| compound | space group | system | functional | remark | result |
|---|---|---|---|---|---|
| PbAgBi | P63mc | cell parameters taken from CdAgBi | r²SCAN | - | calculated bandgap 0.00 eV |
| BaVN3 | Cmcm | at p = 16 GPa | GGA-PBEsol | - | electronic density of states near the Fermi level (within about 0.2 eV) 0.234 states/eV per atom |
| HgZn5S4Te2 | Cm | - | Stillinger-Weber (force field) | without LO-TO splitting | highest Γ-point phonon frequency 432 cm^-1 |
| KInS2 | R3m | - | r²SCAN | - | arithmetic mean of the Voigt and Reuss shear moduli 26.11 GPa; polycrystalline Young's modulus (Hill) 66.63 GPa; elastic stiffness coefficient c11 89.77 GPa; elastic stiffness coefficient c12 40.17 GPa; elastic stiffness coefficient c13 23.26 GPa |
| Sc3AlO | Pm-3m | - | MACE-MPA-0 (machine-learned potential) | - | arithmetic mean of the Voigt and Reuss shear moduli 63.36 GPa; polycrystalline Young's modulus (Hill) 154.1 GPa; elastic stiffness coefficient c11 157.4 GPa; elastic stiffness coefficient c12 57.08 GPa; elastic stiffness coefficient c44 74.07 GPa; Voigt-Reuss-Hill Poisson ratio ν_VRH 0.216 |
| GdIr2Ga2 | I4/mmm | uniaxial strain ∥ [001]: -1% | HSE | - | total magnetic moment per atom 1.44 μB per atom |
| Pb2FeWO6 | Fm-3m | on the lattice of Ba2FeWO6 | GGA-PBEsol | - | lowest optical-branch frequency at the BZ center (negative for an imaginary mode) -121.3 cm^-1 |
| fluorite-type PtSn2 | - | - | HSE03 | - | calculated bandgap 0.00 eV |
| HgMg3Se3Te | P3m1 | (11-20) plane strained biaxially by -1.2% | PET-OMat-S+D3(BJ) (machine-learned potential) | - | E_strain 1.122 meV atom⁻¹; mean biaxial stress (tension positive) -0.553 GPa |
| Pb4SnSTe4 | R3m | - | DFT-LDA | - | ΔH_f -0.38 eV/atom |
| Pd5Ni | P4/mmm | - | OFR2 | - | volume 14.0 Å³ per atom |
| Na5AuO2Te | P4/mmm | - | r²SCAN | - | calculated bandgap 1.74 eV |
| BeCd3Se2Te2 | Pmm2 | - | PET-OMat-S+D3(BJ) (machine-learned potential) | - | arithmetic mean of the Voigt and Reuss shear moduli 15.84 GPa; polycrystalline Young's modulus (Hill) 42.96 GPa; Voigt-Reuss-Hill Poisson ratio ν_VRH 0.356; aggregate compressional wave velocity V_P 3.556 km/s; transverse acoustic velocity v_T in polycrystalline form 1.681 km/s; Debye temperature derived from elastic moduli 185.2 K |
| YNi4In | F-43m | - | r2SCAN+rVV10 | - | ΔH_f -0.37 eV/atom |
| RuPt2 | Cmcm | - | HSE | doubtful: it includes the strain energy of another functional's geometry | ΔH_f 0.12 eV/atom |
| MgZn5CdSe7 | Cm | - | GGA-PBEsol | - | hole conductivity effective mass (directional harmonic mean) 0.278 mₑ; arithmetic mean of the Voigt and Reuss shear moduli 23.70 GPa; polycrystalline Young's modulus (Hill) 62.79 GPa; Voigt-Reuss-Hill Poisson ratio ν_VRH 0.325; aggregate compressional wave velocity V_P 4.229 km/s |